BaUTiO6 (P21/c) was studied in r2SCAN with spin–orbit coupling, where its valence spin splitting equals 0.00 meV, its valence spin splitting coefficient α equals 0.00 eV Å, its conduction spin splitting equals 0.00 meV and its conduction spin splitting coefficient α equals 0.00 eV Å.

C<sub>20</sub>H<sub>15</sub>Br<sub>2</sub>NO (No. 2) was studied in r2SCAN+rVV10 shifted to the HSE06 gap, where its refractive index at long wavelengths equals 1.89, its electronic permittivity equals 3.56, its refractive index at 589 nm equals 1.99, its birefringence at long wavelengths equals 0.293, its birefringence at 589 nm equals 0.404 and its Abbe number equals 8.8.